Calculated properties

Q: What does DFT-LDA give for a substitutional Pb impurity at the Zn site (6-fold site) in Zn2Mo3O8 [P6_3mc] (1 out of 4) (remark: doubtful: it includes the strain energy of another functional's geometry)?
A: The substitution energy is 0.7 eV.